Computed values

GaOCl (Pca2$_{1}$), (010) slab / band alignment in G0W0 (on r2SCAN's bands) / IP (G0W0): 10.24 eV / G0W0 electron affinity of the most stable surface: 4.20 eV
TlBiCl$_{6}$ (C2/m), (100) slab / band alignment in G0W0 (on r2SCAN's bands) / IP (G0W0): 8.87 eV / G0W0 electron affinity of the most stable surface: 5.76 eV
SrPbTeO6 (P312), (0001) surface / band alignment in G0W0 (on r2SCAN's bands) / IP (G0W0): 6.57 eV / G0W0 electron affinity of the most stable surface: 2.59 eV
CsPb$_{2}$Cl$_{9}$ (P6$_{3}$/mmc), (0001) slab / band alignment in G0W0 (on r2SCAN's bands) / IP (G0W0): 9.92 eV / G0W0 electron affinity of the most stable surface: 6.48 eV